Calculated properties

compound  space group  system  method  remark  result
GaAs  No. 216  C on the Ga sublattice at the As-terminated core of the Frank partial dislocation of vacancy character, b = 1/3⟨111⟩, line direction ⟨110⟩, stacking fault on (111), lowest-energy core structure found, one defect per 16.0 Å of dislocation line  r²SCAN  -  nearest-neighbor distance of C at the dislocation core, charge state 0 1.93 Å; net atomic charge of C at the dislocation core from Löwdin population analysis, charge state 0 -0.53 e; Hirshfeld magnetic moment of C at the dislocation core in charge state 0 0.45 μB; distance from the dislocation core center to the most stable site, q = 0 2.1 Å; excess Voronoi volume, in the undecorated dislocation core, of the lowest-energy site for defect charge 0 2.6 %
amorphous Ga-Zn-O with Ga:Zn = 1:2  -  Ga atom (bonded to 5 O; 3.43 Å from the defect) at interstitial H (charge +1; as a hydroxyl; nearest metals Zn at 2.5 Å, Zn at 2.5 Å, Zn at 2.5 Å, Zn at 2.8 Å and Zn at 2.8 Å)  r²SCAN  such values missed their lab check; a learned potential made the glass  ⁷¹Ga C_Q 16.1 MHz; quadrupole asymmetry parameter η 0.77
AlN(10-10), with one NH2 on each top Al and one H on each top N  -  etch step *NH + HI(g) → I (held as an anion, near the surface but with no covalent bond to it) + *NH-H (HI splitting its H-I bond), 0.93 nm² cell  rev-vdW-DF2//r2SCAN+rVV10  not checked against measurements; other bonds change too  ΔE (separated reactants → product) -1.57 eV
saddle point for the gas-phase Hf(CH₃O)I₃ + CH₃OH → Hf(CH₃O)₂I₂ + HI protonolysis reaction  -  singlet pathway  ωB97X-D3(BJ)  -  magnitude of ν_imag 317 cm-1; Hirshfeld fragment charge (first reactant) 0.04 e